Rh2 Sn1 Y1 [I4/mmm], Sn-site Al, 1 in 8 by DFT-PBEsol -> substitution energy -0.2 eV
Mg1 Mn5 O8 [I-4m2], Mn-site Re (site 1 of 2), 1 in 10 by DFT-r2SCAN (remark: not the ground state; doubtful) -> lattice constant a 5.876 Å, lattice constant c 9.120 Å, change in volume per atom 1.182 %
B4 Co5 La2 [Fmmm], Co-site Pt (site 1 of 3), 1 in 15 by r2SCAN+rVV10 -> substitution energy -0.9 eV
CsAlTe2 [I4/mcm] by DFT (LDA) (remark: doubtful) -> mean electron effective mass 0.42 m_e